Calculated properties

At the HSE06 level, the (001) surface of TaPt [Pmma] (10.0 Å film) shows a workfunction of 3.86 eV.
At the r²SCAN level, ordered Ga0.2Al0.8P0.4Sb0.4As0.2 [C2] shows an average electron effective mass of 0.25 m0.
According to HSE06, a (100)-oriented surface of ordered Mg0.25Zn0.75O [I4/mmm] (d_slab = 10.6 Å) has a mean NN distance of 2.110 Å, a film thickness measured between the outermost atomic centers of 8.571 Å and a shortest interatomic contact of 2.070 Å.
According to optB88-vdW, a (100)-oriented surface of BaZrIr [P4/nmm] (d_slab = 11.7 Å) (remark: doubtful: it includes the strain energy of another functional's geometry) has a surface energy of 1.14 J m-2.
At the HSE06 level, a neutral Te-on-Cu antisite in LaCu2BiO2Te2 [P4mm] (32-atom cell) shows a calculated energy gap between occupied and unoccupied states of 0.000 eV.
According to r2SCAN+rVV10, a W-for-Ta substitution (WTa) in ordered KTa0.75Nb0.25O3 [Im-3m] (1 out of 6) has a calculated largest energy gap near the Fermi level of 1.987 eV and a calculated energy gap between occupied and unoccupied states of 0.000 eV.
At the SevenNet-0 (machine-learned potential) level, PtAg2Cu3 [Pmmm] shows a ΔEf of 0.08 eV atom⁻¹.
According to OFR2, a neutral vacant Ir site (VIr) in Ti2Ir6B [Fm-3m] (supercell of 36 atoms) has a density of states N(E) averaged over approximately EF ± 0.4 eV of 0.385 states/eV per atom.
According to r²SCAN, the (100) surface of K2TlPO4 [Imm2] (11.3 Å film) has an electron affinity χ of 0.98 eV.
At the HISS level, a Nb-for-Hf substitution (NbHf) (8-fold site) in Hf5Ge3 [P6_3/mcm] (1 out of 20) shows a density of states N(E) averaged over approximately EF ± 0.4 eV of 0.361 states/eV per atom.
According to HSE06, a neutral vacant Bi site (VBi) in CaMn2Bi2 [P-3m1] (supercell of 30 atoms) has a calculated largest energy gap near the Fermi level of 0.230 eV, a calculated energy gap between occupied and unoccupied states of 0.000 eV, a total magnetic moment per cell of 1 Bohr magnetons and a maximum local spin moment of 4.524 Bohr magnetons.
At the r²SCAN level, a (001)-oriented surface of MgZrRh [Pnma] (d_slab = 12.2 Å) shows a density of states N(E) averaged over approximately EF ± 0.2 eV of 0.674 states/eV per atom.
According to HSEsol, L-Mg2NF has a calculated bandgap of 3.53 eV.
According to HSE06, a (110)-oriented surface of Au4Ag4Sn [I4/mmm] (d_slab = 18.9 Å) has a calculated bandgap of 0.00 eV.
At the MS-PBEl level, Pt5S5Se3Te2 [P3m1] shows a density of states N(E) averaged over approximately EF ± 0.4 eV of 0.251 states/eV per atom.
At the HSE06 level, a Se-for-O substitution (SeO) in a sheet of Ge2O3 (1 out of 18) (remark: doubtful) shows an ionization potential of 6.33 eV.
According to optB86b-vdW, a Sb-for-Sn substitution (SbSn) in MgSnF6 [R-3] (1 out of 4) has a total magnetic moment per cell of 1 Bohr magnetons.
According to HSE03, a (110)-oriented surface of ZrNb2Mo [P4/mmm] (d_slab = 6.8 Å) has a calculated bandgap of 0.00 eV.
According to r²SCAN, a (001)-oriented surface of Zr2Pd2Au [Cmcm] (d_slab = 9.7 Å) has a mean NN distance of 2.729 Å, a film thickness measured between the outermost atomic centers of 7.359 Å and a shortest interatomic contact of 2.678 Å.
At the HISS+SOC level, Ag2RhI6 [R-3] shows a calculated bandgap of 0.00 eV.
At the optPBE-vdW level, Cd substituting for Mg in Mg6Si2N [Fm-3m] (1 in 48) (remark: doubtful: it includes the strain energy of another functional's geometry) shows a substitution energy of 0.96 eV.
At the r2SCAN+rVV10 level, the (100) surface of VBiO3 [Pnma] (5.6 Å film) shows a surface energy of 1.04 J m-2.
According to PBEsol, Ag substituting for Pd in ScPd [Pm-3m] (6.25% Ag) has a density of states N(E) averaged over approximately EF ± 0.4 eV of 0.721 states/eV per atom.
According to r²SCAN, neutral H in an interstitial position (H_i) in Y3Sc2In2N7 [R3m] (supercell of 42 atoms) (remark: doubtful) has a total magnetic moment per cell of 0.379 Bohr magnetons and a maximum local spin moment of 0.030 Bohr magnetons.